Compound & Symmetry & Functional & Result & measured \\
\hline
zinc blende indium(III) antimonide & - & DFT-r2SCAN & density 5.58 g/cm³; energy above competing phases -233 meV/atom; cohesive energy 2.72 eV/atom & density = 5.775 g/cm³ (298 K), cohesive energy = 2.78 eV per atom (enthalpy of atomisation) \\
hexagonal ZrMnB4 & P6/mmm & DFT-r2SCAN & density 5.80 g/cm³; energy above competing phases 35 meV/atom; cohesive energy 6.28 eV/atom; states at Fermi level 0.11 per eV per atom & - \\
orthorhombic CdZn2Sb3 & Pbca & DFT-r2SCAN & density 6.48 g/cm³; energy above competing phases 14 meV/atom; cohesive energy 2.01 eV/atom & - \\
Y3Bi2Te & Immm & r²SCAN+rVV10 & density 7.37 g/cm³; energy above competing phases -1 meV/atom; cohesive energy 4.73 eV/atom; states at Fermi level 0.32 per eV per atom & - \\
tetragonal PtPaSe & P4/nmm & r²SCAN+rVV10 & density 13.05 g/cm³; energy above competing phases 36 meV/atom; cohesive energy 6.57 eV/atom; states at Fermi level 0.60 per eV per atom & - \\
trigonal Tl2VO4 & P-3m1 & r²SCAN+U & density 7.48 g/cm³; energy above competing phases 22 meV/atom & - \\
hexagonal ZrTi2O3 & P-62m & r²SCAN+U & density 5.71 g/cm³; states at Fermi level 0.031 per eV per atom & - \\
monoclinic Cd3Zn5Br16 & P2/m & r²SCAN+rVV10 & density 5.10 g/cm³; energy above competing phases 36 meV/atom; cohesive energy 2.49 eV/atom & - \\
IrSn4 & P3121 & DFT-r2SCAN & density 9.49 g/cm³; energy above competing phases 13 meV/atom; cohesive energy 4.20 eV/atom; states at Fermi level 0.25 per eV per atom & - \\
hexagonal RaPtBi & P-6m2 & r²SCAN+rVV10 & density 10.75 g/cm³; energy above competing phases -3 meV/atom; cohesive energy 4.22 eV/atom; states at Fermi level 0.78 per eV per atom & - \\
Mn3Ni2Cu & P-3m1 & DFT-r2SCAN & density 7.61 g/cm³; cohesive energy 4.00 eV/atom; states at Fermi level 0.483 per eV per atom & - \\
tetragonal Zn3BeSe4 & I-42m & DFT-r2SCAN & density 5.10 g/cm³; energy above competing phases 10 meV/atom; cohesive energy 3.15 eV/atom & - \\
orthorhombic MgMo2O5 & Cmcm & r²SCAN+U & density 4.89 g/cm³; energy above competing phases 95 meV/atom & - \\
trigonal Na2YS2 & P-3m1 & DFT-r2SCAN & density 2.48 g/cm³; energy above competing phases 29 meV/atom; cohesive energy 4.12 eV/atom; states at Fermi level 0.21 per eV per atom & - \\
hexagonal RaNiSe3 & P6_3/mmc & r²SCAN+rVV10 & density 6.90 g/cm³; cohesive energy 3.96 eV/atom; states at Fermi level 0.241 per eV per atom & - \\
orthorhombic Zn4In2As3I5 & Cmm2 & r²SCAN+rVV10 & density 5.15 g/cm³; energy above competing phases 40 meV/atom; cohesive energy 2.50 eV/atom & - \\
LiTi4C3ON & R3m & DFT-r2SCAN & density 4.43 g/cm³; energy above competing phases 120 meV/atom; cohesive energy 6.49 eV/atom; states at Fermi level 0.18 per eV per atom & - \\
NiP & P63/mmc & DFT-r2SCAN & density 6.05 g/cm³; energy above competing phases 64 meV/atom; cohesive energy 4.44 eV/atom; states at Fermi level 0.34 per eV per atom & - \\
orthorhombic ZrWO5 & Pmmn & r²SCAN+U & density 6.23 g/cm³ & - \\
cubic Tb3Al & Pm-3m & DFT-r2SCAN & density 7.77 g/cm³; states at Fermi level 0.96 per eV per atom & - \\
MgCdTe2 & P-4m2 & r²SCAN+rVV10 & density 4.79 g/cm³; energy above competing phases 3 meV/atom; cohesive energy 2.81 eV/atom & - \\
hexagonal Co3Ge2Sb & P6/mmm & DFT-r2SCAN & density 8.60 g/cm³; energy above competing phases 73 meV/atom; cohesive energy 4.11 eV/atom; states at Fermi level 0.43 per eV per atom & - \\
BiFeO3 & P4mm & r²SCAN+U & density 7.83 g/cm³; energy above competing phases 19 meV/atom & BiFeO3 (rhombohedral R3c): density = 8.33 g/cm³ (powder, X-ray density, XRD Rietveld) \\
Sn6Bi3Sb & R3m & r²SCAN+rVV10 & density 8.09 g/cm³; energy above competing phases 65 meV/atom; cohesive energy 3.06 eV/atom; states at Fermi level 0.49 per eV per atom & - \\
bixbyite scandium(III) oxide & - & DFT-r2SCAN & density 3.85 g/cm³; energy above competing phases -898 meV/atom; cohesive energy 7.17 eV/atom & density = 3.864 g/cm³ (body-centred cubic), cohesive energy = 7.07 eV per atom (heats of formation) \\
monoclinic SrAs2 & P2_1/c & r²SCAN+rVV10 & density 4.83 g/cm³; energy above competing phases 31 meV/atom; cohesive energy 3.60 eV/atom & - \\
monoclinic cadmium arsenate (Cd3(AsO4)2) & P2_1/c & DFT-r2SCAN & density 5.56 g/cm³; energy above competing phases -28 meV/atom; cohesive energy 3.87 eV/atom & - \\
ZrW3O8 & Pm-3m & r²SCAN+U & density 10.29 g/cm³; energy above competing phases 43 meV/atom & - \\
Ca4Tb2Pb2CO & P4/mmm & DFT-r2SCAN & density 6.52 g/cm³; energy above competing phases 9 meV/atom; states at Fermi level 0.05 per eV per atom & - \\
hexagonal boron nitride (BN) & P-6m2 & DFT-r2SCAN & density 2.22 g/cm³; energy above competing phases -1220 meV/atom; cohesive energy 6.87 eV/atom & BN (c-BN, F-43m): density = 3.487 g/cm³ (298 K); BN (phase not stated): cohesive energy = 6.732 eV per atom (heats of formation) \\
monoclinic CoAsTe & P2_1/c & r²SCAN+rVV10 & density 7.94 g/cm³; energy above competing phases -3 meV/atom; cohesive energy 3.77 eV/atom & - \\
cubic HfTiNbTc & F-43m & DFT-PBEsol & density 10.39 g/cm³; energy above competing phases 178 meV/atom; states at Fermi level 1.63 per eV per atom & - \\